{"formula": "C15 Ir2Sc", "sg": "No. 227", "case": "Nb at the Sc position, 1-in-8 replacement", "xc": "DFT-r2SCAN", "remark": "doubtful: the average over energy may be far from the value at the Fermi level itself, and can even change the other way", "density of electronic states g(E) within roughly 0.4 eV on either side of the Fermi level [states/eV per atom]": 0.788}
{"formula": "PtZr2Ge", "sg": "No. 11", "case": "(010) surface, slab thickness = 7.8 Å", "xc": "DFT-r2SCAN", "density of electronic states g(E) within roughly 0.2 eV on either side of the Fermi level [states/eV per atom]": 0.669}
{"formula": "BaVAs2O8", "sg": "C2/m", "case": "(100) surface, 8.2 Å film", "xc": "vdW-DF2", "remark": "doubtful: it includes the strain energy of another functional's geometry", "specific surface energy [J m-2]": 0.52}
{"formula": "InZrSeS", "sg": "No. 160", "case": "(11-20) surface, slab thickness = 7.2 Å", "xc": "DFT-r2SCAN", "density of electronic states g(E) within roughly 0.2 eV on either side of the Fermi level [states/eV per atom]": 0.400}